formula & space group & functional & remark & result & experiment \\
\hline
alpha-beryllium sulphate & - & HSE & - & calculated direct band gap 9.20 eV; volumetric mass density 2.42 g/cm³; formation energy with respect to competing phases -208 meV atom⁻¹ & density 2.443 g/cm³ (tetragonal, 298 K) \\
La3Pr2Au4 & P63/mcm & r²SCAN & 4f moments left out & magnetization M 0.0 μ_B/atom & - \\